Calculated properties

Crystal, Symmetry, Case, Functional, Remark, Result, measured
spinel Ni2GeO4, -, "biaxial ε_∥ = +1.5%, (001) plane", DFT (PBEsol), -, direction-averaged hole mass m_h (harmonic mean) 1.609 m₀; maximum local spin moment 1.540 μB; total energy per atom referenced to zero strain 3.807 meV atom⁻¹; ⟨σ_∥⟩ (tension positive) 4.209 GPa, "unstrained Ni2GeO4 (cubic, Fd-3m): ordered moment = 2.2 μB (for Ni, 4.2 K)"
AlGaCu2O4, "C2/m, no. 12", -, DFT (PBE), doubtful, direction-averaged hole mass m_h (harmonic mean) 1.723 m₀, -
ZrHf2SiO8, "R3m, no. 160", -, DFT (PBE), doubtful, direction-averaged hole mass m_h (harmonic mean) 1.418 m₀, -
Zn2CdS3, "P3m1, no. 156", -2.4% uniaxial deformation along [1-100], RPBE, -, direction-averaged hole mass m_h (harmonic mean) 0.548 m₀, -
GaB2N2P, "P3m1, no. 156", 16 GPa, DFT (PBEsol), -, direction-averaged hole mass m_h (harmonic mean) 0.368 m₀, -
dolomite-type CdMgC2O6, "R-3, no. 148", [1-100]–[0001] shear strain: +5.4%, GLLB-SC, doubtful, direction-averaged hole mass m_h (harmonic mean) 3.200 m₀, -
Ga2HgS4, "Ama2, no. 40", -, PBE+D3, -, direction-averaged hole mass m_h (harmonic mean) 0.424 m₀, -
Al5NP4, "Imm2, no. 44", -1.6% uniaxial deformation along [010], DFT (PBE), -, "direction-averaged hole mass m_h (harmonic mean) 0.437 m₀; total energy per atom referenced to zero strain 2.217 meV atom⁻¹; uniaxial stress (+ tensile, − compressive) -2.410 GPa", -
MgSc2GeO6, P21/c, at 15 GPa, r2SCAN meta-GGA, -, direction-averaged hole mass m_h (harmonic mean) 1.226 m₀, -
ordered AlP0.5As0.5, "Cm, no. 8", -, DFT (PBEsol), -, direction-averaged hole mass m_h (harmonic mean) 0.289 m₀, -
Sc2Zn2CdO6, "R3m, no. 160", -, DFT (PBE), -, direction-averaged hole mass m_h (harmonic mean) 0.888 m₀, -
Ge3HfO8, "C2/m, no. 12", -, DFT (PBE), -, direction-averaged hole mass m_h (harmonic mean) 1.574 m₀, -
AlYO3, "Imma, no. 74", "biaxial ε_∥ = -2%, (001) plane", DFT-LDA, -, direction-averaged hole mass m_h (harmonic mean) 0.945 m₀, -
ZnLiCsF4, "P4/mmm, no. 123", 6 GPa, mBJ, -, direction-averaged hole mass m_h (harmonic mean) 1.786 m₀, -
GaScCu2O4, "P-3m1, no. 164", -, r2SCAN meta-GGA, doubtful, direction-averaged hole mass m_h (harmonic mean) 1.291 m₀, -
HfCe3O8, "P4/mmm, no. 123", 3 GPa, DFT (PBE), doubtful, direction-averaged hole mass m_h (harmonic mean) 1.487 m₀, -
norsethite MgBaC2O6, "R-3m, no. 166", "biaxial ε_∥ = +2.25%, (10-10) plane", r2SCAN meta-GGA, doubtful, direction-averaged hole mass m_h (harmonic mean) 1.901 m₀, -
TaSbO5, "I4mm, no. 107", -, DFT (PBE), doubtful, direction-averaged hole mass m_h (harmonic mean) 1.553 m₀, -
WPbK2F12, "Cmmm, no. 65", -, DFT-LDA, doubtful, direction-averaged hole mass m_h (harmonic mean) 4.201 m₀, -
WCd2ZnN4, "Pc, no. 7", -, DFT (PBE), -, direction-averaged hole mass m_h (harmonic mean) 1.319 m₀, -
vacancy-ordered double perovskite SnRb2Br6, "Fm-3m, no. 225", -, DFT (PBE), doubtful, direction-averaged hole mass m_h (harmonic mean) 1.325 m₀, -
cubic perovskite TiBaO3, -, "under biaxial strain of +3% in the (001) plane, other dimensions fixed", DFT (PBE), doubtful, direction-averaged hole mass m_h (harmonic mean) 1.231 m₀, -
ZnPb2F6, "I4/mmm, no. 139", 7.5 GPa, rVV10, -, direction-averaged hole mass m_h (harmonic mean) 1.185 m₀, -
ordered GaP0.25As0.75, "Amm2, no. 38", "biaxial ε_∥ = -1.5%, (001) plane", PBEsol+SOC, -, direction-averaged hole mass m_h (harmonic mean) 0.106 m₀, -
TiZrPb2O6, "Pmm2, no. 25", "under biaxial strain of +1% in the (001) plane, other dimensions fixed", DFT (PBEsol), doubtful, direction-averaged hole mass m_h (harmonic mean) 0.542 m₀, -
SnAg2Tl2S4, "Ibam, no. 72", -, DFT (PBEsol), -, direction-averaged hole mass m_h (harmonic mean) 0.865 m₀, -
BN, "P-6m2, no. 187", -, r2SCAN meta-GGA, doubtful, direction-averaged hole mass m_h (harmonic mean) 0.955 m₀, -
ordered GaSe0.25S0.75, "P3m1, no. 156", "under biaxial strain of +1.5% in the (0001) plane, other dimensions fixed", PBEsol+D3, -, direction-averaged hole mass m_h (harmonic mean) 0.298 m₀; total energy per atom referenced to zero strain 3.744 meV atom⁻¹; ⟨σ_∥⟩ (tension positive) 2.023 GPa, -
TiZrSrBaO6, "Pmm2, no. 25", "+1.5% [001] uniaxial strain, lateral dimensions fixed", DFT (PBE), doubtful, direction-averaged hole mass m_h (harmonic mean) 1.358 m₀, -
Zn2Cd2S3Se, "R3m, no. 160", +3% uniaxial deformation along [0001], r2SCAN+D3(BJ), -, direction-averaged hole mass m_h (harmonic mean) 0.410 m₀, -
Al2LuLaO6, "R32, no. 155", "biaxial ε_∥ = +1%, (0001) plane", DFT (PBE), -, direction-averaged hole mass m_h (harmonic mean) 0.928 m₀; total energy per atom referenced to zero strain 2.757 meV atom⁻¹; ⟨σ_∥⟩ (tension positive) 4.399 GPa, -
W2Mo2STe7, Pm, "+2% uniaxial strain along [100], other dimensions held", rev-vdW-DF2, -, "direction-averaged hole mass m_h (harmonic mean) 1.896 m₀; total energy per atom referenced to zero strain 3.825 meV atom⁻¹; uniaxial stress (+ tensile, − compressive) 2.537 GPa", -